First-principles data

VRhGa [P63/mmc] / r2SCAN meta-GGA / real relative permittivity (n² − k²) at 633 nm -3.2 / Im(ε) at 633 nm 33
Ba3LaRh2O9 [P-3m1, #164] / r2SCAN meta-GGA / E_f -2.26 eV per atom
VPd5Au4 [P4/mmm, #123] / r2SCAN meta-GGA / Fermi-level DOS projected onto V 3d orbitals (per eV per V atom) 1.68 / Fermi-level DOS projected onto Pd 4d orbitals (per eV per Pd atom) 0.56 / Fermi-level DOS projected onto Au 5d orbitals (per eV per Au atom) 0.13
Rb7Au5O2 [Immm] / r2SCAN + spin-orbit coupling / VB spin splitting 0.00 meV / α (VB spin splitting) 0.00 eV Å / magnitude of the conduction-band spin splitting 0.00 meV / CB spin-splitting coefficient α 0.00 eV Å
MgCu4Zn8 [I4/m, #87] / r2SCAN meta-GGA / interband ε_2 at 3 eV 15 / interband ε_2 at 5 eV 4.0
La3Rh7Au2 [R-3m] / r2SCAN meta-GGA / volume 18.7 Å³/atom
BaPtZn2 [R3m] / r2SCAN meta-GGA / L* 81 / a* value -4 / colour coordinate b* 15 / chroma (C*_ab) 15
γ-TiAl [P4/mmm, #123] / r2SCAN meta-GGA / magnitude of the Al quadrupole coupling constant 8.63 MHz / highest Al NQR frequency 2.59 MHz